| Formula | System | Method | Remark | Result |
|---|---|---|---|---|
| formation of W(OH)(SH)Cl4 from WOCl4 and H2S via gas-phase addition | - | r2SCAN-D4//ωB97X-D3(BJ) | not checked against measurements | enthalpic barrier at 298 K from infinitely separated reactants along the singlet reaction path 86.8 kJ/mol |
| gas-phase conversion of Ta(CH3)3Cl2 to Ta(CH3O)(CH3)3Cl via protonolysis by CH3OH with release of HCl | - | ωB97M-V//ωB97X-D3(BJ) | this method missed its lab check on activation energies | enthalpic barrier at 298 K from infinitely separated reactants along the singlet reaction path 17.0 kJ/mol |
| gas-phase oxidative addition Ru(cymene) + CH3OH → RuH(cymene)(CH3O) | cymene: p-cymene | r2SCAN-D4//ωB97X-D3(BJ) (ωB97X-V for some structures) | the same calculation in ωB97M-V missed its lab check on activation energies | transition-state enthalpy relative to the separated reactants at 298 K for the triplet pathway -19.3 kJ/mol |
| gas-phase abstraction reaction of Cl atoms with IrH(CO)4 to give Ir(CO)4 and HCl | - | PW6B95-D3(BJ)//ωB97X-D3(BJ) | the same calculation in ωB97M-V missed its lab check on activation energies; strong spin-orbit coupling is left out | ΔH‡(298 K) relative to separated reactants on the doublet surface -55.4 kJ/mol |
| homogeneous gas reaction in which RhCl(CO) oxidatively adds HBr to afford RhHBrCl(CO) | - | CCSD(T)//ωB97X-D3(BJ) | the same calculation in ωB97M-V missed its lab check on activation energies; its basis overbinds saddles with such heavy atoms, so the barrier is probably too low | transition-state enthalpy relative to the separated reactants at 298 K for the triplet pathway 1.3 kJ/mol |
| vapor-phase SiCl2 insertion into a bond of NiCl2 producing Ni(SiCl3)Cl | - | r2SCAN-D4//ωB97X-D3(BJ) | the same calculation in ωB97M-V missed its lab check on activation energies; spin-contaminated | enthalpic barrier at 298 K from infinitely separated reactants along the singlet reaction path -40.3 kJ/mol |
| gas-phase conversion of In(CH3)3 to In(CH3)2(PH2) via protonolysis by PH3 with release of CH4 | - | r2SCAN-D4//ωB97X-D3(BJ) | the same calculation in ωB97M-V missed its lab check on activation energies | enthalpic barrier at 298 K from infinitely separated reactants along the singlet reaction path 83.8 kJ/mol |
| the gas-phase abstraction Sc(Me-amd)3 + CH3 → Sc(CH3NC(CH2)NCH3)(Me-amd)2 + CH4 | Me-amd: N,N'-dimethylacetamidinate | PW6B95-D3(BJ)//ωB97X-D3(BJ) | the same calculation in ωB97M-V missed its lab check on activation energies | ΔH‡(298 K) relative to separated reactants on the doublet surface 27.9 kJ/mol |
| gas-phase conversion of Ta(CH3)3Cl2 to Ta(CH3CH2O)(CH3)2Cl2 via protonolysis by CH3CH2OH with release of CH4 | - | ωB97M-V//ωB97X-D3(BJ) | this method missed its lab check on activation energies | enthalpic barrier at 298 K from infinitely separated reactants along the singlet reaction path 24.6 kJ/mol |
| gas-phase silylation of the tantalum complex Ta((CH3)3CN)(N(CH3)2)3 by SiH2Cl2 (products Ta((CH3)3CN)(N(CH3)2)2(SiHCl2) + HN(CH3)2) | - | r2SCAN-D4//ωB97X-D3(BJ) | not checked against measurements | enthalpic barrier at 298 K from infinitely separated reactants along the singlet reaction path 77.4 kJ/mol |
| gas-phase reaction Mo(N(CH3)2)4 + Si(OH)(NH2)3 → Mo(OSi(NH2)3)(N(CH3)2)3 + HN(CH3)2 | second reactant: a molecular model of a silanol on nitride; surface modeled: silicon nitride | PBE0-D3(BJ)//ωB97X-D3(BJ) | not checked against measurements | enthalpic barrier at 298 K from infinitely separated reactants along the singlet reaction path -11.9 kJ/mol |
| gas-phase conversion of SiHCl3 to PH2SiCl3 via protonolysis by PH3 with release of H2 | - | CCSD(T)//ωB97X-D3(BJ) | the same calculation in ωB97M-V missed its lab check on activation energies | enthalpic barrier at 298 K from infinitely separated reactants along the singlet reaction path 243.0 kJ/mol |
| the gas-phase ligand exchange BH2CH3 + SiH4 → BH3 + SiH3CH3 | - | CCSD(T)//ωB97X-D3(BJ) | not checked against measurements | enthalpic barrier at 298 K from infinitely separated reactants along the singlet reaction path 75.9 kJ/mol |
| gas-phase abstraction Rh(acac)3 + CH3 → Rh(CH3C(O)CHC(CH2)O)(acac)2 + CH4 | acac: acetylacetonate | PW6B95-D3(BJ)//ωB97X-D3(BJ) | the same calculation in ωB97M-V missed its lab check on activation energies | ΔH‡(298 K) relative to separated reactants on the doublet surface 26.7 kJ/mol |
| the gas-phase oxidative addition Rh(hfac)(CO) + CH3CH2I → Rh(C2H5)(hfac)I(CO) | hfac: hexafluoroacetylacetonate | PBE0-D3(BJ)//ωB97X-D3(BJ) | the same calculation in ωB97M-V missed its lab check on activation energies; backside and radical paths weren't searched | enthalpic barrier at 298 K from infinitely separated reactants along the singlet reaction path -52.0 kJ/mol |
| gas-phase reaction SiH(CH3)2(N(CH3)2) + H2 → SiH2(CH3)(N(CH3)2) + CH4 | - | r2SCAN-D4//ωB97X-D3(BJ) | the same calculation in ωB97M-V missed its lab check on activation energies | enthalpic barrier at 298 K from infinitely separated reactants along the singlet reaction path 251.4 kJ/mol |
| gas-phase addition Mo((CH3)3CN)2Cl2 + N2H4 → Mo((CH3)3CNH)((CH3)3CN)(NH2NH)Cl2 | - | PW6B95-D3(BJ)//ωB97X-D3(BJ) (ωB97X-V for some structures) | not checked against measurements | enthalpic barrier at 298 K from infinitely separated reactants along the singlet reaction path 55.2 kJ/mol |
| gas-phase conversion of SiBr2(NH2)2 to SiBr(NH2)3 via protonolysis by NH3 with release of HBr | - | ωB97M-V//ωB97X-D3(BJ) | this method missed its lab check on activation energies; the saddle lies below the separated products; a lower saddle may exist | enthalpic barrier at 298 K from infinitely separated reactants along the singlet reaction path -3.3 kJ/mol |
| gas-phase silyl group transfer between VCl4 and SiH4 producing V(SiH3)Cl3 and HCl | - | r2SCAN-D4//ωB97X-D3(BJ) | not checked against measurements | ΔH‡(298 K) relative to separated reactants on the doublet surface 148.4 kJ/mol |
| exchange reaction InH2(CH3)(g) + SiH4(g) → InH3(g) + SiH3CH3(g) | - | PW6B95-D3(BJ)//ωB97X-D3(BJ) | not checked against measurements | enthalpic barrier at 298 K from infinitely separated reactants along the singlet reaction path 119.9 kJ/mol |
| exchange reaction ReF6(g) + SiCl4(g) → ReClF5(g) + SiCl3F(g) | - | r2SCAN-D4//ωB97X-D3(BJ) | not checked against measurements; strong spin-orbit coupling is left out | ΔH‡(298 K) relative to separated reactants on the doublet surface 115.5 kJ/mol |
| gas-phase ligand exchange Pt(MeCp)(CH3)3 + SiH(CH3)3 → PtH(MeCp)(CH3)2 + Si(CH3)4 | - | PW6B95-D3(BJ)//ωB97X-D3(BJ) | not checked against measurements; part of the path wasn't followed, so the barrier may be higher; a far lower saddle may exist | enthalpic barrier at 298 K from infinitely separated reactants along the singlet reaction path 179.2 kJ/mol |
| protolysis WO2Cl2 + CH3C(O)OH → WO2(CH3C(O)O)Cl + HCl (gas phase) | - | ωB97M-V//ωB97X-D3(BJ) | this method missed its lab check on activation energies; a lower saddle may exist | enthalpic barrier at 298 K from infinitely separated reactants along the singlet reaction path 20.4 kJ/mol |
| protonolysis reaction RuCl4 + (CH3)2NNH2 → Ru(CH3N(CH3)NH)Cl3 + HCl in the gas phase | - | PBE0-D3(BJ)//ωB97X-D3(BJ) | the same calculation in ωB97M-V missed its lab check on activation energies; the saddle lies below the separated products; a ground state's spin is unsure | enthalpic barrier at 298 K from infinitely separated reactants along the singlet reaction path -68.6 kJ/mol |